Computed values

r²SCAN+U predicts that NiTiCl₆ (R-3, No. 148) has a compression modulus of 35 GPa.
r²SCAN gives K2RuO4 (P-3m1) a site magnetic moment (max.) of 0.79 Bohr magnetons, a magnetisation μ0M of 0.00 T and a min(E_non-FM) − EFM of -2 meV per magnetic atom.